At the DFT-HSE06 level, substitutional In on the B site next to V_N in suspended monolayer h-BN (remark: depends on the cell's size; not checked against measurements) shows a formation energy when neutral (from solid In, α-B and N2 gas) of 9.79 eV. At the rev-vdW-DF2 level, N on S's site in free-standing monolayer WSSe (Janus 2H) (remark: not checked against measurements) shows a formation energy when neutral (from N2 gas and α-S) of 1.67 eV. At the DFT-HSE06 level, N substituting for Te in free-standing monolayer GaTe (remark: not checked against measurements) shows a formation energy when neutral (from N2 gas and solid Te) of 2.41 eV. According to DFT-HSE06, freestanding 2H-MoS2 (monolayer, 2% biaxial tensile strain) with one adsorbed S atom (remark: not checked against measurements) has a formation energy when neutral (from α-S) of 1.12 eV, a formation energy when neutral (Mo-rich) of 2.56 eV and a formation energy when neutral (S-rich) of 1.12 eV. At the DFT-HSE06 level, Zn substituting for In in free-standing monolayer InSe (remark: not checked against measurements) shows a formation energy when neutral (from hcp Zn and solid In) of 0.84 eV. At the rev-vdW-DF2 level, H substituting for Se in freestanding pentagonal-structured monolayer PdSe2 (remark: not checked against measurements) shows a formation energy when neutral (from H2 gas and solid Se) of 2.07 eV. According to r2SCAN+rVV10, Hf on W's site beside a vacancy of Se in free-standing monolayer 2H-WSe2 (remark: not checked against measurements) has a formation energy when neutral (from hcp Hf, bcc W and solid Se) of 1.75 eV. At the DFT-HSE06 level, In_Mo in free-standing monolayer 2H-MoSe2 (remark: a lower bound, as the guest's own compounds aren't counted; not checked against measurements) shows a formation energy when neutral (Mo-rich, with In from solid In) of 4.50 eV and a formation energy when neutral (Se-rich, with In from solid In) of 2.19 eV. According to r2SCAN+rVV10, In substituting for Ga in free-standing monolayer GaS (remark: not checked against measurements) has a formation energy when neutral (from solid In and solid Ga) of 0.31 eV. At the rev-vdW-DF2 level, single Cl adatom on a freestanding 1T-ZrS2 monolayer (remark: a carrier spreads over the cell; its spin or shape changed in this method; not checked against measurements) shows a formation energy when neutral (from Cl2 gas) of 0.19 eV. According to rev-vdW-DF2, S_Se point defect in suspended monolayer 1T-PtSe2 (remark: not checked against measurements) has a formation energy when neutral (from α-S and solid Se) of -0.04 eV. At the rev-vdW-DF2 level, Al_S in free-standing monolayer 2H-WS2 (remark: a lower bound, as the guest's own compounds aren't counted; not checked against measurements) shows a formation energy when neutral (W-rich, with Al from fcc Al) of 2.83 eV and a formation energy when neutral (S-rich, with Al from fcc Al) of 4.08 eV. According to DFT-HSE06, an adatom of Sn on free-standing monolayer 1T-SnSe2 (remark: depends on the cell's size; not checked against measurements) has a formation energy when neutral (from α-Sn) of 0.45 eV, a formation energy when neutral (Sn-rich) of 0.45 eV and a formation energy when neutral (Se-rich) of 1.66 eV. At the rev-vdW-DF2 level, substitutional N at one Te site next to a vacant Te site in the same Te plane of freestanding single-layer 2H-MoTe2 (remark: a lower bound, as the guest's own compounds aren't counted; not checked against measurements) shows a formation energy when neutral (Mo-rich, with N from N2 gas) of 2.46 eV and a formation energy when neutral (Te-rich, with N from N2 gas) of 2.99 eV. According to r2SCAN+rVV10, In_Sn point defect in suspended monolayer 1T-SnS2 (remark: a lower bound, as the guest's own compounds aren't counted; not checked against measurements) has a formation energy when neutral (Sn-rich, with In from solid In) of 0.87 eV and a formation energy when neutral (S-rich, with In from solid In) of -0.51 eV. At the rev-vdW-DF2 level, substitutional N on the Se site in a freestanding puckered SnSe monolayer (remark: a carrier spreads over the cell; a lower bound, as the guest's own compounds aren't counted; not checked against measurements) shows a formation energy when neutral (Sn-rich, with N from N2 gas) of 1.64 eV and a formation energy when neutral (Se-rich, with N from N2 gas) of 2.32 eV.